formula  case  theory  remark  average bond distance in metal layer 7 counting from the face with the higher vacuum energy [Å]  average bond distance in metal layer 8 counting from the face with the higher vacuum energy [Å]
M-phase (P21/c) Hf₀.₅Zr₀.₅O₂ (1̄11) film with 8 layers of metal ions and vacuum on both sides  4 H₂O adsorbed on each side of the slab per 44 Å² cell, alternating Hf and Zr cation planes  r²SCAN+rVV10  not checked against measurements; some molecules are loosely bound and turn easily; sensitive to the arrangement of H  2.134  2.143